First-principles data

PdCuIn (space group P-6m2) by PET-OMat-S (machine-learned potential) -> formation energy -0.22 eV per atom
AuVF6 (space group R-3), +1% axial strain in the [0001] direction by HSE06 -> computed band gap 1.93 eV
coesite (SiO2) (space group C2/c), +2% biaxial strain in the (100) plane by mBJ -> mean electron effective mass 0.53 electron masses [measured: SiO2 (amorphous): electron mass 0.5 m_e (film, tunnelling effective mass, thermally grown thin oxide, Fowler-Nordheim tunnelling)]
LaAlO3 (space group P21/m) by MACE-MPA-0 (machine-learned potential) -> formation energy -3.42 eV per atom [measured: La2Al2O6 (R-3c): formation enthalpy -3588 kJ/mol, or -3.7185 eV/atom (298 K)]
KMg2F5 (space group Immm) by PBEsol -> mean electron effective mass 0.51 electron masses
VOCl3 (space group Aem2) by rev-vdW-DF2 -> computed smallest direct gap 2.597 eV
Rb2K2MgP2 (space group R-3m), with the lattice vectors of Rb2K2CdP2 by PET-OMat-S (machine-learned potential) -> shear modulus (Hill average) 8.01 GPa, Young's modulus (Hill average) 20.27 GPa, elastic constant C11 25.30 GPa, elastic constant C12 10.39 GPa, elastic constant C13 6.09 GPa, elastic constant C33 34.28 GPa
Ba3Cu2O5 (space group Immm) by r2SCAN -> density of states within about 0.2 eV of the Fermi level 0.210 states/eV per atom
Hf4GaO8 (space group F-43m), (001) biaxial strain, ε = -1% by HSE06 -> density of states within about 0.4 eV of the Fermi level 0.199 states/eV per atom, energy relative to the unstrained cell 1.230 meV/atom, mean in-plane stress, positive in tension -1.084 GPa
Li3CeSb2 (space group P-3m1) by PBEsol -> reflectance at 589 nm 44.26 %, refractive index at 589 nm 3.542, extinction coefficient at 589 nm 2.188, refractive index at 193 nm 0.902, extinction coefficient at 193 nm 2.264
Cu3AsS3Se (space group Cm), (010) biaxial strain, ε = -1.5% by HSE06 (remark: doubtful) -> computed band gap 0.54 eV
TaPd2Au (space group I4/mmm), with the lattice vectors of TaPd2Cu by PBEsol -> mean distance to the nearest neighbour 2.719 Å, mean distance from the Au site to its 12 nearest neighbours 2.724 Å
K3Ba6Bi2SbO3 (space group C2/m) by HSE06 -> lattice constant a 13.10 Å, lattice constant b 7.656 Å, lattice constant c 9.320 Å, density 5.434 g/cm³, mean distance to the nearest neighbour 2.901 Å, β of the conventional cell 91.03 °
SnTi3C2Se2 (space group P3m1) by HSE12s -> computed band gap 0.00 eV
Y2Ni2CGe2 (space group C2/m) by MACE-MPA-0 (machine-learned potential) -> bulk modulus 110 GPa
TaS2, sheet by r2SCAN -> lowest optical phonon at the zone centre (negative if imaginary) 218.6 cm⁻¹
Ti2PSb (space group P63/mmc) by vdW-DF2 -> formation energy -0.74 eV per atom
LiCd2GaTe4 (space group I-42m), with the lattice vectors of LiCd2InTe4 by PBEsol -> mean electron effective mass 0.11 electron masses
Sn4GeTe5 (space group I4), (001) biaxial strain, ε = +2% by r2SCAN -> strain normal to the (001) plane -0.026 %
Sn6SSeTe4 (space group Cm) by LDA (remark: doubtful: it includes the strain energy of another functional's geometry) -> formation energy -0.21 eV per atom
AgH2OCl (space group Pmma), (001) biaxial strain, ε = -2% by r2SCAN (remark: doubtful) -> hole mass (harmonic mean over directions) 1.150 m_e
ScCr2AlO6 (space group R3), +1.6% axial strain in the [0001] direction by HSE06 -> largest spin moment on one atom 2.619 μB
Ag2MnSO6 (space group R3) by HSE06 -> largest spin moment on one atom 2.954 μB, median energy of the optical transitions 7.092 eV
CoIrAgCu (space group Pmm2) by r2SCAN+rVV10 -> formation energy 0.30 eV per atom
In4Al3As4Sb3 (space group R3m) by PET-OMAD-S (machine-learned potential) -> bulk modulus 51 GPa
LuNbSe4 (space group C2/c), -1% biaxial strain in the (001) plane by PBEsol -> density of states within about 0.4 eV of the Fermi level 0.208 states/eV per atom, energy relative to the unstrained cell 1.512 meV/atom, mean in-plane stress, positive in tension -0.980 GPa
Nb2C (space group P-3m1), -1% biaxial strain in the (11-20) plane by MACE-MPA-0 (machine-learned potential) -> energy relative to the unstrained cell 3.679 meV/atom, mean in-plane stress, positive in tension -4.292 GPa
Mn2FeAs (space group F-43m), +0.5% axial strain in the [111] direction by PBEsol -> net magnetic moment 0.75 μB per atom
Ir2Pt2Ni3Al7 (space group P4/mmm) by LDA -> density of states within about 0.4 eV of the Fermi level 0.331 states/eV per atom
Mo2NiPt (space group Pmm2), at 2 GPa by HSE03+SOC -> computed band gap 0.00 eV
FeCo3Pd3 (space group Imm2) by PBEsol -> computed band gap 0.00 eV
Cu2ZnIn2Se5 (space group Cm) by r2SCAN+D3(BJ)-ATM (remark: doubtful: it includes the strain energy of another functional's geometry) -> formation energy -0.59 eV per atom